formula	symmetry	case	method	remark	result
MgHgTe2	I-42d	(110) surface, slab: large	the study of adsorption in HSE06 (starting from r2SCAN+rVV10's structures)	-	ΔE_ads(CO) at the HSE06 level -0.35 eV
chalcopyrite MgGeP2(110) surface	-	-	the study of adsorption in HSE06 (starting from r2SCAN+rVV10's structures)	-	ΔE_ads(CO) at the HSE06 level -0.44 eV
TiNb3O6	R-3	(10-11) surface	the study of adsorption in HSE06 (starting from r2SCAN's structures)	-	ΔE_ads(CO) at the HSE06 level -0.51 eV; ΔE_ads(H2O) at the HSE06 level -1.08 eV; adsorption energy of CO relative to that of H2O at the HSE06 level 0.57 eV
CsTbS2(0001) surface	P63/mmc, no. 194	-	the study of adsorption in HSE06 (starting from r2SCAN+rVV10's structures)	-	ΔE_ads(CO) at the HSE06 level -0.21 eV
ordered Mg0.8Cd0.2S(11-20) surface	P3m1, no. 156	-	the study of adsorption in HSE06 (starting from r2SCAN+rVV10's structures)	-	ΔE_ads(CO) at the HSE06 level -0.41 eV
KZnScTe3(010) surface	Cmcm, no. 63	-	the study of adsorption in HSE06 (starting from r2SCAN+rVV10's structures)	-	ΔE_ads(CO) at the HSE06 level -0.14 eV
NaBiSe2(10-14) surface	R-3m, no. 166	-	the study of adsorption in HSE06 (starting from r2SCAN+rVV10's structures)	-	ΔE_ads(CO) at the HSE06 level -0.14 eV
Sr2TiPt7P3(001) surface	I-4m2, no. 119	-	the study of adsorption in HSE06 (starting from r2SCAN's structures)	-	ΔE_ads(CO) at the HSE06 level -1.381 eV
Ca2TiPt7As3	I-4m2	(001) surface, slab: large	the study of adsorption in HSE06 (starting from r2SCAN's structures)	-	ΔE_ads(CO) at the HSE06 level -2.082 eV
Sr2CaMoO6(10-1) surface	P21/c, no. 14	-	the study of adsorption in HSE06 (starting from r2SCAN's structures)	-	ΔE_ads(CO) at the HSE06 level -1.30 eV
La3CdAlS7(10-10) surface	P63, no. 173	-	the study of adsorption in HSE06 (starting from r2SCAN's structures)	-	ΔE_ads(CO) at the HSE06 level -0.33 eV
ScZrOs2(311) surface	Fm-3m, no. 225	-	the study of adsorption in HSE06 (starting from r2SCAN's structures)	-	ΔE_ads(CO) at the HSE06 level -3.098 eV
InNbO3(0001) surface	R-3, no. 148	-	the study of adsorption in HSE06 (starting from r2SCAN's structures)	-	ΔE_ads(CO) at the HSE06 level 0.01 eV
Cd2Ge2AsP3(100) surface	C2, no. 5	-	the study of adsorption in HSE06 (starting from r2SCAN's structures)	-	ΔE_ads(CO) at the HSE06 level -0.25 eV
Zr4Os2N	Fd-3m	(110) surface	the study of adsorption in HSE06 (starting from r2SCAN's structures)	on one of two sides that nearly tie	ΔE_ads(CO) at the HSE06 level -2.716 eV
ordered Mg0.8Cd0.2Se(11-20) surface	P3m1, no. 156	-	the study of adsorption in HSE06 (starting from r2SCAN+rVV10's structures)	-	ΔE_ads(CO) at the HSE06 level -0.39 eV